| formula | symmetry | theory | remark | lowest zone-center optical phonon frequency (negative if imaginary) [1/cm] |
|---|---|---|---|---|
| zirconium tin sulfide ZrSnS₄ | I4̄ | MACE-MPA-0 (machine-learned potential) | doubtful: it relaxed to a cell whose proportions differ from the given one's by over 8% | 51.81 |
| beta-Sn₃N₄ | - | MACE-MPA-0+D3(BJ) (machine-learned potential) | - | -79.51 |